{"compound": "Hg2GeO4", "space_group": "#70", "system": "N(O) center", "method": "r2SCAN+rVV10 with HSE06 band edges", "photoluminescence linewidth at 300 K for recombination of a valence-band hole with the defect in charge state -1 [eV]": 0.43}
{"compound": "wurtzite GaN", "space_group": "P63mc", "system": "Mg on Ga's site next to a vacancy of Ga", "method": "DFT (r2SCAN)", "remark": "the host may rearrange around Mg_Ga–v_Ga(0); Mg_Ga–v_Ga can rearrange into a lower defect", "binding energy Eb for Mg(Ga)^1- + V(Ga)^1+ ⇌ (Mg(Ga)-V(Ga))^0 (> 0 is attractive) [eV]": 0.36}
{"compound": "Sr3TiRuO7 (101) surface", "space_group": "#107", "system": "O termination above Sr, O and TiO and, on the other side, Sr termination above O, Sr, O and RuO", "method": "DFT (r2SCAN)", "average surface energy [J m-2]": 1.28, "mean tensile surface stress τ (in-plane average) [N/m]": 1.5}
{"compound": "copper pyrovanadate (110) surface", "space_group": "#43", "system": "3 O (out of CuVO4) termination above CuVO (out of CuVO4) and V, from the bulk band edges", "method": "hybrid DFT (HSE06)", "E_vac − E_CBM [eV]": 5.4}
{"compound": "low quartz (silica)", "system": "(C(O) + C(O)) complex", "method": "PBE0", "remark": "C_O–C_O(-2) has rearranged away from the named sites", "(1−/2−) double acceptor level above the valence band [eV]": 7.64}
{"compound": "MgInAlF6 (0001) surface", "space_group": "#149", "system": "a half layer of In termination above 3 F, from the bulk band edges", "method": "hybrid DFT (HSE06)", "E_vac − E_CBM [eV]": 1.6}
{"compound": "Ca4SiN4 (001) surface", "space_group": "#14", "system": "Ca termination above N, from the bulk band edges", "method": "DFT (r2SCAN)", "IP [eV]": 2.0}
{"compound": "AgRuF7", "space_group": "#14", "system": "V(F)^0 center, 4e (0.03, 0.62, 0.73), F-rich environment", "method": "r2SCAN+rVV10", "defect formation energy without geometry optimisation [eV]": 2.16, "change in total magnetic moment [Bohr magnetons]": 1}
{"compound": "Mg4Sb2O9", "space_group": "P-3c1", "system": "interstitial O, in the growth that favours it most", "method": "r2SCAN with HSE06 band edges", "defect formation enthalpy with the Fermi energy at midgap [eV]": 3.38}
{"compound": "ZrMoN2", "space_group": "#62", "method": "DFT (r2SCAN)", "formation energy [eV atom⁻¹]": -1.3}
{"compound": "BaFe2(P2O7)2", "space_group": "P-1", "method": "r2SCAN+U", "formation energy [eV atom⁻¹]": -2.5}
{"compound": "Nb2P5 (101) surface", "space_group": "#62", "system": "a half layer of P termination above P, 2 P, Nb, a half layer of P and Nb", "method": "DFT (r2SCAN)", "E_vac − EF [eV]": 5.3}